Computed values

W2SnReS8 [P3m1] / DFT-PBEsol (remark: doubtful: it includes the strain energy of another functional's geometry) / formation energy: -0.52 eV per atom